Calculated properties

Formula; Symmetry; Case; Theory; Remark; Result
wurtzite AlN; P63mc; S on N's site next to a vacancy of Al, charge +1, spin 3/2, about Cs symmetry, nucleus: N with 4 Al at 1.89 Å, 2.87 Å from the atom with the most spin, mean of 2 alike; r²SCAN on HSE06 geometries; "the ground state is unsure; in a test radical the isotropic part was over 25% off the all-electron value"; "isotropic ¹⁴N hyperfine coupling a 1.71 MHz; axial ¹⁴N hyperfine coupling b (A∥ = a + 2b) 0.87 MHz"
wurtzite GaN; -; Au(i) center, charge 0, spin 1/2, about C1 symmetry, nucleus: N with 4 Ga at 1.91 to 1.97 Å, 1.91 Å from the atom with the most spin; PBEsol on HSE06 geometries; -; "isotropic ¹⁴N hyperfine coupling a 31.0 MHz; axial ¹⁴N hyperfine coupling b (A∥ = a + 2b) 3.99 MHz; quadrupole coupling eQVzz/h of ¹⁴N -1.12 MHz; net spin on the atom (in its Voronoi cell) 0.084 electrons"
c-BN; -; Co(B) center, charge +1, spin 1/2, about Cs symmetry, nucleus: N with 3 B at 1.52 to 1.57 Å and 1 Co at 1.74 Å, 1.74 Å from the atom with the most spin; PBEsol on HSE06 geometries; -; "isotropic ¹⁴N hyperfine coupling a 5.49 MHz; axial ¹⁴N hyperfine coupling b (A∥ = a + 2b) 7.15 MHz; quadrupole coupling eQVzz/h of ¹⁴N -0.68 MHz; net spin on the atom (in its Voronoi cell) 0.110 electrons"
beta-Si3N4; P63/m; Ir(i) center, charge 0, spin 1/2, about C1 symmetry, nucleus: N with 3 Si at 1.74 to 1.79 Å and 1 Ir at 2.43 Å, 2.43 Å from the atom with the most spin; hybrid DFT (HSE06); -; "isotropic ¹⁴N hyperfine coupling a 29.0 MHz; axial ¹⁴N hyperfine coupling b (A∥ = a + 2b) 6.62 MHz; quadrupole coupling eQVzz/h of ¹⁴N -1.37 MHz; field-gradient asymmetry η 0.37; net spin on the atom (in its Voronoi cell) 0.123 electrons; net s spin on the atom (in its PAW sphere) 0.011 electrons"